First-principles data

RuPtNi4Si6 in I-42m
functional: PET-OMat-S (machine-learned potential)
remark: doubtful: the cell and its end members may not have kept one structure
energy of mixing ΔE<sub>mix</sub> (reference states: PtNi<sub>2</sub>Si<sub>3</sub> and RuNi<sub>2</sub>Si<sub>3</sub>, both in space group P-4m2): -1.304 meV/atom